Calculations on a GaSe-like GaTe monolayer supported by a monolayer of polar α-phase In2Se3 (1×1 on 1×1 cells, the polar layer strained to fit) with r2SCAN+rVV10 (remark: not checked against measurements) yield a biaxial strain of the α-In2Se3 layer of 0.90 %, a magnitude of the electrostatic potential step across a lone α-In2Se3 layer on this lattice of 1.346 V and a biaxial strain of the GaSe-type GaTe layer of 0.00 %.